Computed values

With DFT-HSE06, we obtain for an O atom (bonded to 1 Si at 1.58 Å and 1 Hf at 2.04 Å with an angle of 128°; 2.3 Å from the defect's centre; 0.3 Å into the amorphous HfO2 from the SiO2/HfO2 interface nearest the channel's upper face) at an O vacancy (charge +2; 0.1 Å into the amorphous SiO2 from the SiO2/HfO2 interface nearest the channel's upper face) in a stack of HfO2 on Si(001) with an interfacial SiO2 layer (remark: one small model of the interface; includes a wider rearrangement of the stack) an intrinsic-atomic-orbital (IAO) charge of O (ground state) of -0.87 e.
Calculations on an O atom (bonded to 3 Al at 1.76 to 1.86 Å; 3.8 Å from the defect's centre; 4.6 Å into the amorphous Al2O3 from the interface) at an O vacancy with added 2 F (charge 0; 2.3 Å into the amorphous Al2O3 from the interface) in a stack of amorphous Al2O3 on amorphous InGaZnO4 with DFT-HSE06 (remark: one small model of the interface) yield an intrinsic-atomic-orbital (IAO) charge of O (ground state) of -0.90 e.